Simulation summary

According to ωB97M-V/C-PCM//B3LYP-D4, the aqueous cleavage of the Si-O bond of Si(OH)2-O in the ring Si(OH)2O(SiH2O)2 (a cluster model of strained SiO2) by F⁻ with NH4⁺ (associative mechanism, 3 additional explicit waters, preformed etchant complex at 1 mol/L) (remark: this method missed its lab check) has a Gibbs energy of the reactant complex relative to the separated reactants (25 °C) of 11.7 kJ/mol, a Gibbs energy of the first transition state relative to the separated reactants (Si-F forms, 25 °C) of 34.0 kJ/mol, a Gibbs energy of the intermediate relative to the separated reactants (adduct, 25 °C) of 16.4 kJ/mol, a Gibbs energy of the second transition state relative to the separated reactants (Si-O breaks, 25 °C) of 41.2 kJ/mol and a Gibbs energy of the product complex relative to the separated reactants (25 °C) of 8.7 kJ/mol.

At the ωB97M-V/C-PCM//B3LYP-D4 level, the aqueous cleavage of the Sn-O bond of Sn(OH)3-OSn(OH)3 (a cluster model of SnO2) by HF2⁻ (3 further explicit waters, etchant at 1 mol/L, a path on which the metal first binds the new group) (remark: this method missed its lab check; includes the metal's uptake of water; the metal may hold too few waters; forms with a further bridge, which can be much lower, were left out) shows a Gibbs energy of the reactant complex relative to the separated reactants (25 °C) of -103.8 kJ/mol, a Gibbs energy of the first transition state relative to the separated reactants (Sn-F forms and H transfer, 25 °C) of -90.2 kJ/mol, a Gibbs energy of the first intermediate relative to the separated reactants (with the bond whole and a new group other than water on the metal, 25 °C) of -131.0 kJ/mol, a Gibbs energy of the second transition state relative to the separated reactants (Sn-F forms, 25 °C) of -101.4 kJ/mol, a Gibbs energy of the second intermediate relative to the separated reactants (with the bond whole and a new group other than water on the metal, 25 °C) of -171.6 kJ/mol and a Gibbs energy of the third transition state relative to the separated reactants (Sn-O breaks, 25 °C) of -120.6 kJ/mol.

At the ωB97M-V/C-PCM//B3LYP-D4 level, aqueous-phase Si–O bond scission in the SiO₂ cluster model SiF₃-OSi(OH)₃ by CH3COOH (3 added explicit waters, c(etchant) = 1 mol/L, along the associative path) (remark: this method missed its lab check) shows a Gibbs energy of the reactant complex relative to the separated reactants (25 °C) of 14.4 kJ/mol, a Gibbs energy of the first transition state relative to the separated reactants (Si-O forms, 25 °C) of 25.7 kJ/mol, a Gibbs energy of the first intermediate relative to the separated reactants (adduct, 25 °C) of 24.4 kJ/mol, a Gibbs energy of the second transition state relative to the separated reactants (Si-O forms, 25 °C) of 52.9 kJ/mol, a Gibbs energy of the second intermediate relative to the separated reactants (adduct, 25 °C) of 29.0 kJ/mol and a Gibbs energy of the third transition state relative to the separated reactants (Si-O breaks and H transfer, 25 °C) of 61.9 kJ/mol.

At the r2SCAN-D4/SMD//B3LYP-D4 level, the wet-etch step cleaving the Ge-H bond of GeH(SiH₃)₂-H (SiGe cluster model) with OH⁻ and N(CH₃)₄⁺ in water (3 extra explicit H2O, [preassociated etchant] = 1 M, direct route, no adduct) (remark: this method missed its lab check) shows a Gibbs energy of the reactant complex relative to the separated reactants (25 °C) of 27.7 kJ/mol, a Gibbs energy of the intermediate relative to the separated reactants (with the bond broken and a new group on the center, 25 °C) of 106.3 kJ/mol, a Gibbs energy of the second transition state relative to the separated reactants (H transfer, 25 °C) of 100.8 kJ/mol and a Gibbs energy of the product complex relative to the separated reactants (25 °C) of 14.1 kJ/mol.

According to LC-ωPBE-D3(BJ)/SMD//B3LYP-D4, the aqueous cleavage of the Sn-N bond of SnF3-NHSn(OH)3 (a cluster model of the oxidised surface of a nitride of Sn) by HCl (3 further explicit waters, etchant at 1 mol/L, its parts already together, a path on which the metal first binds the new group) (remark: this method missed its lab check; includes the metal's uptake of water; the metal may hold too few waters; forms with a further bridge, which can be much lower, were left out) has a Gibbs energy of the reactant complex relative to the separated reactants (25 °C) of -158.1 kJ/mol, a Gibbs energy of the first transition state relative to the separated reactants (Sn-Cl forms, 25 °C) of -119.6 kJ/mol, a Gibbs energy of the intermediate relative to the separated reactants (with the bond whole and a new group other than water on the metal, 25 °C) of -209.6 kJ/mol and a Gibbs energy of the product complex relative to the separated reactants (25 °C) of -212.8 kJ/mol.

At the ωB97M-V/SMD//B3LYP-D4 level, the aqueous cleavage of the Si-Sb bond of SiH2(OH)-SbH2 (a cluster model of antimony-doped silicon) by F⁻ with NH4⁺ (associative mechanism, 3 additional explicit waters, preformed etchant complex at 1 mol/L) (remark: this method missed its lab check) shows a Gibbs energy of the reactant complex relative to the separated reactants (25 °C) of 22.5 kJ/mol, a Gibbs energy of the first intermediate relative to the separated reactants (adduct, 25 °C) of 18.8 kJ/mol, a Gibbs energy of the second intermediate relative to the separated reactants (with the bond broken and a new group on the center, 25 °C) of 3.5 kJ/mol, a Gibbs energy of the third transition state relative to the separated reactants (H transfer, 25 °C) of 22.8 kJ/mol and a Gibbs energy of the product complex relative to the separated reactants (25 °C) of -49.6 kJ/mol.

At the ωB97M-V/SMD//B3LYP-D4 level, Ti–O bond cleavage in Ti(OH)₃-OTi(OH)₃ (a cluster model of TiO₂) by OH⁻ in aqueous solution (hydrolytic pathway, 1 M etchant, 6 added explicit waters) (remark: this method missed its lab check; includes the metal's uptake of water; the metal may hold too few waters; forms with a further bridge, which can be much lower, were left out) shows a Gibbs energy of the reactant complex relative to the separated reactants (25 °C) of -46.8 kJ/mol, a Gibbs energy of the transition state relative to the separated reactants (Ti-O breaks, 25 °C) of -10.2 kJ/mol and a Gibbs energy of the product complex relative to the separated reactants (25 °C) of -20.7 kJ/mol.

According to ωB97M-V/SMD//B3LYP-D4, B-O cleavage by aqueous H₂PO₄⁻ etchant in a BF₂-OSi(OH)₃ cluster model of BSG (borosilicate glass) (3 added explicit waters, c(etchant) = 1 mol/L, along the associative path) (remark: this method missed its lab check) has a Gibbs energy of the reactant complex relative to the separated reactants (25 °C) of -3.6 kJ/mol, a Gibbs energy of the intermediate relative to the separated reactants (adduct, 25 °C) of -61.6 kJ/mol and a Gibbs energy of the product complex relative to the separated reactants (25 °C) of -59.5 kJ/mol.

According to ωB97M-V/C-PCM//B3LYP-D4, aqueous-phase Sn–O bond breaking by the HF₂⁻ anion in tin silicate modeled by the Sn(OH)₃-OSi(OH)₃ cluster (with 3 extra explicit water molecules and 1 M etchant, route where the new group first attaches to the metal) (remark: this method missed its lab check; includes the metal's uptake of water; the metal may hold too few waters; forms with a further bridge, which can be much lower, were left out) has a Gibbs energy of the reactant complex relative to the separated reactants (25 °C) of -62.9 kJ/mol, a Gibbs energy of the second transition state relative to the separated reactants (Sn-F forms and 2 H transfers, 25 °C) of -52.4 kJ/mol, a Gibbs energy of the second intermediate relative to the separated reactants (with the bond whole and a new group other than water on the metal, 25 °C) of -96.9 kJ/mol and a Gibbs energy of the third transition state relative to the separated reactants (Sn-O breaks, 25 °C) of -67.9 kJ/mol.

According to LC-ωPBE-D3(BJ)/SMD//B3LYP-D4, rupture of the Si-N bond of Si(NH₂)₃-N(SiH₃)₂ (cluster model of silicon nitride) in aqueous solution by H₂O₂ with its O-O bond kept (3 added explicit waters, c(etchant) = 1 mol/L, along the associative path) (remark: this method missed its lab check) has a Gibbs energy of the reactant complex relative to the separated reactants (25 °C) of 13.1 kJ/mol, a Gibbs energy of the first transition state relative to the separated reactants (Si-O forms, 25 °C) of 54.5 kJ/mol, a Gibbs energy of the first intermediate relative to the separated reactants (adduct, 25 °C) of -4.2 kJ/mol, a Gibbs energy of the second transition state relative to the separated reactants (H transfer, 25 °C) of 15.0 kJ/mol, a Gibbs energy of the second intermediate relative to the separated reactants (adduct, 25 °C) of -1.5 kJ/mol and a Gibbs energy of the third transition state relative to the separated reactants (Si-O forms and H transfer, 25 °C) of 39.5 kJ/mol.

According to ωB97M-V/C-PCM//B3LYP-D4, Si–O bond cleavage in Si(OH)₂F-OSiH₃ (a cluster model of SiO₂) by HF₂⁻ in aqueous solution (6 added explicit waters, c(etchant) = 1 mol/L, along the associative path) (remark: this method missed its lab check) has a Gibbs energy of the reactant complex relative to the separated reactants (25 °C) of 23.5 kJ/mol, a Gibbs energy of the first transition state relative to the separated reactants (Si-F forms, 25 °C) of 42.9 kJ/mol, a Gibbs energy of the first intermediate relative to the separated reactants (adduct, 25 °C) of 16.4 kJ/mol, a Gibbs energy of the second intermediate relative to the separated reactants (adduct, 25 °C) of 29.9 kJ/mol, a Gibbs energy of the third transition state relative to the separated reactants (Si-O breaks, 25 °C) of 31.4 kJ/mol and a Gibbs energy of the product complex relative to the separated reactants (25 °C) of 15.0 kJ/mol.

According to ωB97M-V/C-PCM//B3LYP-D4, the aqueous cleavage of the Si-C bond of SiF₃-C₂H₅ (a cluster model of a low-k film, as made or after a plasma) by HF (3 added explicit waters, c(etchant) = 1 mol/L, along the associative path) (remark: this method missed its lab check) has a Gibbs energy of the reactant complex relative to the separated reactants (25 °C) of 38.6 kJ/mol, a Gibbs energy of the first transition state relative to the separated reactants (Si-F forms and H transfer, 25 °C) of 47.1 kJ/mol, a Gibbs energy of the intermediate relative to the separated reactants (adduct, 25 °C) of 40.2 kJ/mol, a Gibbs energy of the second transition state relative to the separated reactants (Si-O forms, Si-C breaks and 2 H transfers, 25 °C) of 144.8 kJ/mol and a Gibbs energy of the product complex relative to the separated reactants (25 °C) of -61.6 kJ/mol.

According to ωB97M-V/SMD//B3LYP-D4, the aqueous cleavage of the Si-Ge bond of Si(GeH3)(OH)2-GeH3 (a cluster model of SiGe) by water (no further explicit waters, etchant at 1 mol/L, direct path with no adduct) (remark: this method missed its lab check) has a Gibbs energy of the reactant complex relative to the separated reactants (25 °C) of 5.7 kJ/mol, a Gibbs energy of the transition state relative to the separated reactants (Si-O forms, Si-Ge breaks and H transfer, 25 °C) of 123.0 kJ/mol and a Gibbs energy of the product complex relative to the separated reactants (25 °C) of -88.3 kJ/mol.

According to r2SCAN-D4/SMD//B3LYP-D4, acid-assisted Si–F hydrolysis of Si(OH)₃-F in water (acid: H₃O⁺) (associative path, 1 extra explicit water, 1 M etchant) (remark: this method missed its lab check; with so few waters the separated reactants lie too high, so the etchant seems too reactive) has a Gibbs energy of the reactant complex relative to the separated reactants (25 °C) of 25.2 kJ/mol, a Gibbs energy of the first transition state relative to the separated reactants (Si-O forms, 25 °C) of 64.1 kJ/mol, a Gibbs energy of the intermediate relative to the separated reactants (adduct, 25 °C) of 58.7 kJ/mol, a Gibbs energy of the second transition state relative to the separated reactants (Si-F breaks and H transfer, 25 °C) of 113.4 kJ/mol and a Gibbs energy of the product complex relative to the separated reactants (25 °C) of 72.4 kJ/mol.

At the ωB97M-V/C-PCM//B3LYP-D4 level, W–O bond cleavage in WO₂(OH)-OWO₂OH (a cluster model of WO₃) by OH⁻ in aqueous solution (hydrolytic pathway, 1 M etchant, 2 added explicit waters) (remark: this method missed its lab check; includes the metal's uptake of water; the metal may hold too few waters; forms with a further bridge, which can be much lower, were left out) shows a Gibbs energy of the reactant complex relative to the separated reactants (25 °C) of -170.3 kJ/mol and a Gibbs energy of the product complex relative to the separated reactants (25 °C) of -148.0 kJ/mol.

According to ωB97M-V/SMD//B3LYP-D4, Ta-O bond breaking by acid hydrolysis (H₃O⁺, aqueous) in the TaO(OH)₂-OTaO(OH)₂ cluster model of Ta₂O₅ (hydrolytic pathway, 1 M etchant, 2 added explicit waters) (remark: this method missed its lab check; includes the metal's uptake of water; the metal may hold too few waters; forms with a further bridge, which can be much lower, were left out) has a Gibbs energy of the reactant complex relative to the separated reactants (25 °C) of -87.4 kJ/mol.

At the DLPNO-CCSD(T)/CBS//B3LYP-D4 plus ωB97M-V/SMD solvation level, the Si-Si bond-breaking attack of HF₂⁻(aq) on the Si(OH)₃-SiH₂F cluster model of silicon (3 added explicit waters, c(etchant) = 1 mol/L, along the associative path) (remark: this method missed its lab check) shows a Gibbs energy of the reactant complex relative to the separated reactants (25 °C) of 12.5 kJ/mol, a Gibbs energy of the first transition state relative to the separated reactants (Si-F forms, 25 °C) of 43.0 kJ/mol, a Gibbs energy of the first intermediate relative to the separated reactants (adduct, 25 °C) of 26.2 kJ/mol, a Gibbs energy of the second transition state relative to the separated reactants (Si-Si breaks, 25 °C) of 66.2 kJ/mol, a Gibbs energy of the second intermediate relative to the separated reactants (with the bond broken and a new group on the center, 25 °C) of 34.8 kJ/mol and a Gibbs energy of the third transition state relative to the separated reactants (H transfer, 25 °C) of 41.1 kJ/mol.

According to ωB97M-V/C-PCM//B3LYP-D4, OH⁻ attack on SiH(SiH₃)(OH)-H (a cluster representing silicon) with Si–H cleavage in water (3 added explicit waters, c(etchant) = 1 mol/L, along the associative path) (remark: this method missed its lab check) has a Gibbs energy of the reactant complex relative to the separated reactants (25 °C) of -16.9 kJ/mol, a Gibbs energy of the first transition state relative to the separated reactants (Si-O forms, 25 °C) of 31.3 kJ/mol, a Gibbs energy of the first intermediate relative to the separated reactants (adduct, 25 °C) of 8.1 kJ/mol, a Gibbs energy of the second transition state relative to the separated reactants (Si-H breaks, 25 °C) of 34.1 kJ/mol, a Gibbs energy of the second intermediate relative to the separated reactants (with the bond broken and a new group on the center, 25 °C) of 10.0 kJ/mol and a Gibbs energy of the product complex relative to the separated reactants (25 °C) of -88.6 kJ/mol.

At the ωB97M-V/C-PCM//B3LYP-D4 level, the aqueous cleavage of the Si-N bond of Si(OSi(OH)3)(OH)2-NHSiH3 (a cluster model of nitride with silica on it) by H2F3⁻ (3 added explicit waters, c(etchant) = 1 mol/L, along the associative path) (remark: this method missed its lab check) shows a Gibbs energy of the reactant complex relative to the separated reactants (25 °C) of 17.9 kJ/mol, a Gibbs energy of the first transition state relative to the separated reactants (Si-F forms, 25 °C) of 40.6 kJ/mol, a Gibbs energy of the intermediate relative to the separated reactants (adduct, 25 °C) of -23.3 kJ/mol, a Gibbs energy of the second transition state relative to the separated reactants (Si-N breaks, 25 °C) of -13.7 kJ/mol and a Gibbs energy of the product complex relative to the separated reactants (25 °C) of -51.4 kJ/mol.

According to PBE0-D3(BJ)/SMD//B3LYP-D4, the aqueous cleavage of the Zn-O bond of Zn(OH)(H2O)2-OGa(OH)2(H2O) (a cluster model of an oxide of In, Ga, Zn or Sn, such as IGZO or ITO) by H2O2 (keeping its O-O bond) (3 further explicit waters, etchant at 1 mol/L, a path on which the metal first binds the new group) (remark: this method missed its lab check; includes the metal's uptake of water; the metal may hold too few waters; forms with a further bridge, which can be much lower, were left out) has a Gibbs energy of the reactant complex relative to the separated reactants (25 °C) of -2.6 kJ/mol.

According to ωB97M-V/C-PCM//B3LYP-D4, aqueous-phase silicon–oxygen bond scission by H₃PO₄ in silicon oxynitride modeled as the Si(OH)₃-OSi(NH₂)₃ cluster (3 added explicit waters, c(etchant) = 1 mol/L, along the associative path) (remark: this method missed its lab check) has a Gibbs energy of the reactant complex relative to the separated reactants (25 °C) of -25.5 kJ/mol, a Gibbs energy of the first transition state relative to the separated reactants (Si-O forms, 25 °C) of 19.2 kJ/mol, a Gibbs energy of the intermediate relative to the separated reactants (adduct, 25 °C) of 4.1 kJ/mol, a Gibbs energy of the second transition state relative to the separated reactants (Si-O breaks and 2 H transfers, 25 °C) of 45.6 kJ/mol and a Gibbs energy of the product complex relative to the separated reactants (25 °C) of -12.1 kJ/mol.

At the DLPNO-CCSD(T)/CBS//B3LYP-D4 plus ωB97M-V/SMD solvation level, OH⁻ attack on the Ge-O bond of Ge(OH)₃-OH in water (3 added explicit waters, c(etchant) = 1 mol/L, along the associative path) (remark: this method missed its lab check) shows a Gibbs energy of the reactant complex relative to the separated reactants (25 °C) of -7.2 kJ/mol, a Gibbs energy of the first transition state relative to the separated reactants (Ge-O forms and H transfer, 25 °C) of 34.8 kJ/mol, a Gibbs energy of the intermediate relative to the separated reactants (adduct, 25 °C) of -4.4 kJ/mol, a Gibbs energy of the second transition state relative to the separated reactants (Ge-O breaks and 2 H transfers, 25 °C) of 35.1 kJ/mol and a Gibbs energy of the product complex relative to the separated reactants (25 °C) of -6.9 kJ/mol.